Calculated properties

[PET-OMAD-S (machine-learned potential)] Ag2Rh3Sb (No. 164), ε_biax = +1.2% in the (0001) plane: wavenumber of the lowest-lying optical phonon at the Brillouin zone centre (negative if imaginary) = 78.22 cm⁻¹
[revM06] CuCN (R3m): theoretical E_g^dir = 6.373 eV